DFT results

Ti6Al2O (P-3m1, trigonal) | r²SCAN | titanium electric field gradient (Vzz) -3.81 ×10²¹ V/m² | Ti quadrupolar asymmetry parameter ηQ 0.32 | size of the Ti NMR quadrupolar coupling CQ 22.7 MHz | highest Ti NQR frequency 4.83 MHz | aluminum electric field gradient (Vzz) -0.34 ×10²¹ V/m² | Al quadrupolar asymmetry parameter ηQ 0.00
Ti4Rh7Si6 (Im-3m) | r²SCAN | titanium electric field gradient (Vzz) 9.03 ×10²¹ V/m² | Ti quadrupolar asymmetry parameter ηQ 0.00 | size of the Ti NMR quadrupolar coupling CQ 53.9 MHz | highest Ti NQR frequency 11.6 MHz | silicon electric field gradient (Vzz) 0.73 ×10²¹ V/m² | Si quadrupolar asymmetry parameter ηQ 0.00
CrPd6Bi (P4/mmm, tetragonal) | r²SCAN | chromium electric field gradient (Vzz) -0.47 ×10²¹ V/m² | Cr quadrupolar asymmetry parameter ηQ 0.00 | size of the Cr NMR quadrupolar coupling CQ 1.71 MHz | highest Cr NQR frequency 0.853 MHz | bismuth electric field gradient (Vzz) 2.62 ×10²¹ V/m² | Bi quadrupolar asymmetry parameter ηQ 0.00
LaVB4 (P6/mmm, hexagonal) | r²SCAN | lanthanum electric field gradient (Vzz) -27.6 ×10²¹ V/m² | La quadrupolar asymmetry parameter ηQ 0.00 | size of the La NMR quadrupolar coupling CQ 138 MHz | highest La NQR frequency 29.5 MHz | vanadium electric field gradient (Vzz) -0.71 ×10²¹ V/m² | V quadrupolar asymmetry parameter ηQ 0.00